Formula; Space group; Theory; Remark; ΔH_mix relative to Ga₆NP₃As₂ (Pm) and Al₆NP₃As₂ (Pm) [meV/atom]
Al₂Ga₄NP₃As₂; Pm; r2SCAN; -; 2.440
Al₃Ga₃NP₃As₂; Pm; WC; doubtful: it includes the strain energy of another functional's geometry; 12.50